First-principles data

crystal	symmetry	system	method	remark	result
4H-SiC	P63mc	vacancy of C, 4H polytype, charge -1, spin 1/2, on the quasi-cubic site of C, about Cs symmetry, nucleus: Si with 3 C at 1.95 to 2.07 Å and 1 Si at 2.55 Å, 2.77 Å from the atom with the most spin	PBEsol on HSE06 geometries	-	spin density integrated over the atom's Voronoi cell 0.105 electrons
one Ga atom on free-standing monolayer h-BN with a six-atom hole (one ring) whose 6 rim atoms each carry one H	-	-	RPBE on r2SCAN+rVV10 geometries	not checked against measurements	penetration barrier through the sheet from the landing site 0.80 eV; out-of-plane migration barrier through the layer, starting at the deepest site 0.98 eV
P_ad on free-standing ML phosphorene	-	-	rev-vdW-DF2	-	most stable charge state for E_F at midgap 0.00 e
C at the Rh(111)/TiN(001) coincidence interface	-	area per solute 1.00 nm², supercell with 16:11 surface cells, rotation angle 4.3°, in-plane strains in TiN of 2.4% and -0.8%	RPBE	the same calculation in r2SCAN missed its lab check; an idealized interface, with no sites tried inside the TiN	free-surface minus interface segregation energy per solute atom (Rice-Wang, negative = embrittling), with the solute on the Rh fracture surface -0.12 eV
clean Mo(110) surface	-	reaction SiMe3(OMe) → SiMe3* + OMe* (SiMe3(OMe) = methoxytrimethylsilane), at a gas pressure of 10 Pa, in a 1.12 nm² simulation cell	transition-state theory on r2SCAN+rVV10	this method missed its lab check on sticking probabilities	log10 of the prefactor of the reaction from the adsorbed state in s⁻¹ at 250 °C 10.8; common logarithm of the forward reaction rate coefficient (per second, from the adsorbed state) at 250 °C 7.4
adsorbed N(CH3)2 on Si-terminated NiSi2(111)	-	-	RPBE//rev-vdW-DF2	the same calculation in rev-vdW-DF2 missed its lab check	reaction energy to form it from the gases CH4, NH3 and H2 1.89 eV
Si0.5Ge0.5(100)-(2×1), with one F on each dimer atom	-	etch step (*Si)2(*SiF)GeF + HF(g) → (*Si)2GeF2 + *SiHF (HF breaking the Ge-Si dimer bond), at a site where one Ge atom starts bonded to F at 1.74, Si at 2.40, Si at 2.41, Si at 2.46 Å, 1.22 nm² cell	r2SCAN+rVV10	one random arrangement of the alloy	r(Ge-F) at the TS, bond formed 2.08 Å; r(Si-H) at the TS, bond formed 2.14 Å; F-H separation at the saddle point (bond broken in the reaction) 1.00 Å; Ge-Si separation at the saddle point (bond broken in the reaction) 3.15 Å; minimum possible magnitude of the TS imaginary frequency 210 1/cm
clean W(110) surface	-	reaction HfCpCl3 → C5H4Cl3Hf* + H* (by C-H scission; HfCpCl3 = trichloro(cyclopentadienyl)hafnium) at a full inhibitor layer of aniline (bound by aniline → C6H6N* + ½ H2; 2.0 per nm²), 1.48 nm² supercell	r2SCAN+rVV10	-	C–H distance of the forming or breaking bond in the activated complex 1.34 Å; H–W distance of the forming or breaking bond in the activated complex 1.86 Å; C–W distance of the forming or breaking bond in the activated complex 2.32 Å